formula  symmetry  method  minimum distance from Hf to its nearest neighbors [Å]  distance from Hf to its farthest first-shell neighbor [Å]
HfSe3  P21/m  r2SCAN+D3(BJ)  2.706  2.872
ZrHfCa2SbP3  Pm  r²SCAN  2.617  2.883
Mg6Hf2ZrIn3  C2/m  r²SCAN  3.058  3.127